Computed values

Ru3PtNi2 (P3m1) by HSE06 -> net spin moment 0.50 μB/atom
LaMnNP (P4/nmm), (001) plane strained biaxially by +1.5% by LDA -> net spin moment 0.08 μB/atom
TlMnF3 (Pm-3m), -1% uniaxial strain along [001] by HSE06 -> net spin moment 0.00 μB/atom
Mo3Co2Ni (P-6m2), on the lattice of Mo3Ru2Ni by vdW-DF-cx -> net spin moment 0.19 μB/atom